Computed values

O′3-type Na3SbCo2O6, (010) facet, 13.6 Å thick layer | DFT-r2SCAN | maximum local spin moment: 2.637 μ_B
Mo4S2Te3Se3 (space group Pm) | r2SCAN+rVV10+SOC | harmonic mean of the directional hole effective masses: 1.117 m₀ | Mo2STe3–Mo2SSe3 mixing energy (Pmn21 endmembers as reference): 17.82 meV atom⁻¹
tetragonal Sc4RhPd3 (space group P4/mmm, tetragonal), (110) facet, 11.3 Å thick layer | DFT (LDA) | electron work function: 3.4 eV
Hf4ZrTi3O4 (space group Cm) | MACE-MPA-0 (machine-learned potential) | Voigt–Reuss–Hill shear modulus: 67.98 GPa | Hill Young's modulus E_H: 180.6 GPa | largest normal-mode wavenumber at the simulation cell's Brillouin-zone center: 378.5 cm-1 | HfTiO–HfZrO mixing energy (P2/m endmembers as reference): 16.42 meV atom⁻¹ | Poisson's ratio (Voigt–Reuss–Hill average): 0.328 | aggregate compressional wave velocity V_P: 5.220 km s⁻¹
tetragonal Cr8Co (space group I4/mmm, tetragonal), (100) facet, 8.4 Å thick layer | DFT-PBEsol (remark: doubtful) | total magnetic moment per atom: 0.8 μB/atom
tetragonal Ir4Co5 (space group I4/mmm, tetragonal) | DFT-r2SCAN | average volume per atom: 12 A^3/atom
rhombohedral RhCoPt2 (space group R-3m, rhombohedral), (11-20) facet, 4.0 Å thick layer | DFT-PBEsol | average nearest-neighbor distance: 2.504 Å | film thickness t from the outermost nuclear positions: 2.610 Å | shortest interatomic distance: 2.267 Å
monoclinic PdSnTe4 (space group P2_1/c, monoclinic) | PET-MAD-S 1.6 (machine-learned potential) | average volume per atom: 30 A^3/atom